Calculated properties

| crystal | space group | case | measured | method | remark | result |
|---|---|---|---|---|---|---|
| aqueous complexation of [MoOF4(HF)] by HF to produce [MoF6(H2O)] | - | - | - | LC-ωPBE-D3(BJ)/SMD//B3LYP-D4 with no outer waters | not checked against measurements, and ωB97M-V/SMD's mean absolute error on binding constants is 8.1 log units | logarithmic equilibrium constant log K at 25 °C -18.4 |
| non-crystalline Si3N4 with 4.3 surface NH2 and 4.3 surface NH per square nanometer | - | reaction NH2* + Si(nBu)(OH)3 → C4H11O3Si* + NH3 (Si(nBu)(OH)3 = butyltrihydroxysilane), surface cell area 1.16 nm², p = 10 Pa | - | transition-state theory on rev-vdW-DF2//r2SCAN+rVV10 | this method missed its lab check on sticking probabilities; its edge-sharing tetrahedra may be unusually reactive; one patch of a glass that a learned potential made; the slab has a lower form; with estimated vibrations | lg(r_net / s⁻¹) per site, competing pathways excluded, T = 150 °C -1.3; lg(r_net / s⁻¹) per site, competing pathways excluded, T = 250 °C -1.8; lg(r_net / s⁻¹) per site, competing pathways excluded, T = 350 °C -2.1; lg(r_net / s⁻¹) per site, competing pathways excluded, T = 450 °C -2.3 |
| a-Ga-Zn-O (cation ratio Ga:Zn = 1:5) | - | 11 non-hydroxyl O atoms (those within 4 Å of the defect) at interstitial H (charge +1; as a hydroxyl; nearest metals Zn at 2.3 Å, Zn at 2.4 Å, Zn at 2.5 Å, Zn at 2.7 Å and Zn at 2.7 Å) | - | r²SCAN | not checked against measurements; a learned potential made the glass; includes a lasting rearrangement of the glass; without the cell's charged background, about 0.2 eV higher per unit of positive charge | mean O 1s ΔBE (initial state, same atoms, defective minus defect-free) -0.10 eV |
| gaseous SnH2(NMe2)2⁻ | - | doublet, anion of: bis(dimethylamido)dihydridotin | - | ωB97X-D3(BJ) | the ion is at best metastable | largest H–Sn–N bond angle 170 degrees; ∠N–Sn–N 88 degrees |
| SiBr(CH3)3 on the (110) surface of tungsten | - | - | - | rev-vdW-DF2 | this method missed its lab check | Ead (negative = bound) -0.77 eV; energy of formation from CH4(g), SiH4(g), HBr(g) and H2(g) -1.08 eV |
| single Ru adatom on Co(0001) with 0.25 ML Cu substituted into the top layer | - | - | - | RPBE | the added element's arrangement is assumed | shortest adatom–Co bond length at the global-minimum site 2.37 Å; adsorption height at the most stable site, measured from the clean surface's topmost atom 1.62 Å; Bader charge in the most favourable adsorption site -0.11 e; abs(ms) of the adatom from Hirshfeld partitioning, lowest-energy adsorption site 2.03 Bohr magnetons |
| zinc-blende ZnSe | F-43m | Sb on Se's site | ZnSe (F-43m): defect level above the valence band 0.7 eV (for Sb, acceptor), defect level above the valence band 1.3 eV (for Sb, acceptor) | DD-RSH-CAM | a charge may not be stable; this method missed its lab check | (3+/+) thermodynamic transition level above the valence band edge 0.21 eV; (3+/+) thermodynamic transition level below the conduction band edge 2.87 eV; (+/0) thermodynamic transition level above the valence band edge 0.79 eV; (+/0) thermodynamic transition level below the conduction band edge 2.29 eV; (0/-) thermodynamic transition level above the valence band edge 1.33 eV; (0/-) thermodynamic transition level below the conduction band edge 1.75 eV |
| Ga(OH)2(H2O)-OZn(OH)(H2O)2 + HCl reaction in water (Ga-O cleavage, cluster model of In, Ga, Zn or Sn oxide, e.g. IGZO, ITO) | - | via initial addition of the incoming ligand to the metal, 1 M etchant as a preformed complex, 3 added explicit waters | - | ωB97M-V/SMD//B3LYP-D4 | this method missed its lab check; includes the metal's uptake of water; the metal may hold too few waters; forms with a further bridge, which can be much lower, were left out | free energy of the pre-reaction complex with respect to the isolated reactants at 25 °C -62.0 kJ/mol; ΔG of TS1 for Ga-Cl bond formation at 25 °C with respect to the separate reactants -39.1 kJ/mol; relative free energy of the pre-cleavage intermediate carrying a new non-aqua ligand on the metal (25 °C, sum of isolated reactants set to zero) -51.1 kJ/mol; free energy of the second transition state (Ga–O bond breaking) relative to the isolated reactants at 25 °C -24.3 kJ/mol; Gibbs free energy of the product complex relative to the separated reactants at 25 °C -26.6 kJ/mol |